Computed values

formula & space group & system & theory & result \\
\hline
ZrMn4In & F-43m & spins up-up-down-down & PBEsol & D(E) averaged from about 0.2 eV below to about 0.2 eV above E$_{F}$ 1.123 states/eV per atom; maximum local spin moment 1.194 μB; energy relative to the ferromagnetically initialized state -5.691 meV per Mn atom \\
NiPtBi3 & P21/m & +0.75% uniaxial strain along [001] & HSE12s & D(E) averaged from about 0.2 eV below to about 0.2 eV above E$_{F}$ 0.416 states/eV per atom \\
cubic TaNbWMo & F$\bar{4}$3m & +1.5% uniaxial strain along [001] & MS1 & D(E) averaged from about 0.2 eV below to about 0.2 eV above E$_{F}$ 0.602 states/eV per atom; mean Fermi velocity ⟨v$_{F}$⟩ 7.801 10⁵ m/s; E$_{strained}$ − E$_{unstrained}$ 2.805 meV/atom; σ (uniaxial, tension positive) 3.916 GPa \\
tetragonal WGa & I4$_{1}$/amd & - & BEEF-vdW & D(E) averaged from about 0.2 eV below to about 0.2 eV above E$_{F}$ 0.546 states/eV per atom \\